With rev-vdW-DF2, we obtain for trigonal SSeZr [P3m1] a cell volume per atom of 24 Å^3/atom.